Calculated properties

PZO (PbZrO$_{3}$) [No. 14], (110) facet, 8.7 Å thick by hybrid DFT (HSE06) → ionization potential 5.54 eV
(110) Ra$_{2}$CaWO$_{6}$ surface [No. 225], 12.0 Å thick by DFT (PBEsol) (remark: doubtful: the cell isn't fully relaxed) → ionization potential 5.16 eV
(11-20) NaLi$_{2}$LaP$_{2}$ surface [No. 164], 8.6 Å thick by DFT (r2SCAN) → ionization potential 3.81 eV
(010) SrYAgSe$_{3}$ surface [No. 11], 8.2 Å thick by TASK → ionization potential 5.24 eV
Janus SnSSe [P3m1], sheet, 5 layers by DFT (LDA) (remark: doubtful) → ionization potential 6.57 eV
(100) Ba$_{4}$SbTe$_{2}$Cl surface [No. 139], 3.4 Å thick by DFT (PBEsol) → ionization potential 3.03 eV
BeZn3S4 [I-42m], (100) surface, 13.1 Å film by DFT (r2SCAN) → ionization potential 6.65 eV
LuCoH3 [Cmcm], (100) surface, 7.1 Å film by BEEF-vdW → ionization potential 3.66 eV
wolframite-type ScNbO4 [P2/c], (010) surface, 11.3 Å film by hybrid DFT (HSE06) → ionization potential 8.04 eV
Ba4AsBr5 [Immm], (100) surface, 4.9 Å film by hybrid DFT (HSE06) → ionization potential 4.08 eV
KNaPdS2 [Cmc21], (010) surface, 16.5 Å film by DFT (PBEsol) → ionization potential 3.61 eV
NiTa2O6 [P42/mnm], (100) surface, 4.7 Å film by DFT (PBEsol) → ionization potential 6.55 eV
(10-10) Rb$_{2}$LiRhBr$_{6}$ surface [No. 164], 12.6 Å thick by hybrid DFT (HSE06) → ionization potential 6.36 eV
(100) CsHO surface [No. 62], 11.0 Å thick by r²SCAN+rVV10 → ionization potential 3.79 eV
RbIn$_{4}$I$_{5}$, film, in (100) orientation,, thickness ≈ 11 Å, indexed as {310} in the underlying cubic cell, Au substituted for the outermost In by DFT (PBEsol) → ionization potential 4.88 eV
Cu$_{2}$CrS$_{4}$, isolated sheet by DFT (r2SCAN) → ionization potential 5.56 eV
Cd4ZnSTe4 [R3m], (11-20) surface, 4.4 Å film by hybrid DFT (HSE06) → ionization potential 6.00 eV
(010) ordered Cd$_{0.8}$Hg$_{0.2}$S$_{0.6}$Te$_{0.4}$ surface [No. 8], 6.5 Å thick by BLYP → ionization potential 5.04 eV
KTlCl4 [I41/a], (001) surface, 15.1 Å film by mBEEF → ionization potential 8.30 eV
(100) Cs$_{2}$N$_{3}$Br surface [No. 127], 12.5 Å thick by WC → ionization potential 5.03 eV
(11-20) CaMg$_{5}$As$_{4}$ surface [No. 164], 6.4 Å thick by PBEsol+D3(BJ) → ionization potential 4.59 eV
Fr3As [P63/mmc], (0001) surface, 5.7 Å film by r²SCAN+D3(BJ)+SOC → ionization potential 1.75 eV
Hf2CSe [R3m], (11-20) surface, 5.1 Å film by HSE03 → ionization potential 3.67 eV
Ga5PAs3Sb [Imm2], (010) surface, 8.1 Å film by r²SCAN+D3(BJ) → ionization potential 4.91 eV
(11-20) ordered ZnSe$_{0.6}$Te$_{0.4}$ surface [No. 160], 8.2 Å thick by SCAN+rVV10 → ionization potential 5.69 eV
strontium polonide (SrPo) [No. 225], (001) facet, 10.1 Å thick by mTASK → ionization potential 4.37 eV
(11-20) CaAgF$_{3}$ surface [No. 161], 5.9 Å thick by DFT (r2SCAN) → ionization potential 6.04 eV
ZrSnSe$_{4}$ [No. 11], isolated sheet, 2 layers thick by HSE06+D3 → ionization potential 6.43 eV
(010) ordered K$_{0.6}$Na$_{0.4}$I surface [No. 71], 10.3 Å thick by GAM → ionization potential 5.57 eV
Al2BP2As [I-4m2], (100) surface, 3.6 Å film by r²SCAN+D4+SOC → ionization potential 5.30 eV
(11-20) MgAgCl$_{3}$ surface [No. 148], 13.0 Å thick by hybrid DFT (HSE06) → ionization potential 7.91 eV
GeO2 [C2/m], (001) surface, 10.5 Å film by SCAN+rVV10 → ionization potential 8.76 eV